Compound; Symmetry; expt.; Method; Formation enthalpy [eV per atom]
RbN3; R-3m; RbN3 (I4/mcm): formation enthalpy -0.29 kJ/mol; PET-MAD-S 1.6 (machine-learned potential); -0.21
Zr2AlSiGe; Imm2; -; HSE06; -0.77